Simulation summary

Formula  Space group  Case  Theory  Result
LaAgGa₂Al  I4̄m2  -  HSE06  calculated band gap E_g 0.00 eV
La₁₂AlSn₃  P4/mmm  -  r2SCAN  density of states within about 0.4 eV of the Fermi energy 1.156 states/eV per atom
CoCuAl  F4̄3m  -  PBEsol+DMFT  largest persistent d-electron local moment in the paramagnet 0.476 μB; largest unscreened (instantaneous) d-shell local moment 1.487 μB
VNi2Al  Fm-3m  (110) surface, 6.1 Å film  r2SCAN  ⟨d_NN⟩ 2.415 Å; slab thickness between the outermost nuclei 4.157 Å; shortest interatomic distance 2.364 Å